Computed values

hexagonal Ba5Bi3 in P63/mcm, no. 193 by r²SCAN+rVV10 -> volume 44.1 Å³ per atom
hexagonal KSb8Ti6 in P6/mmm, no. 191 by r2SCAN meta-GGA -> calculated band gap 0.00 eV
hexagonal AsPt2 in P63/mmc, no. 194, (11-22) surface plane by r2SCAN meta-GGA -> surface energy 1.15 J/m²
trigonal Cu2PbS4Si in P3121, no. 152 by HSE06 hybrid DFT -> magnetic moment 0.00 μB per atom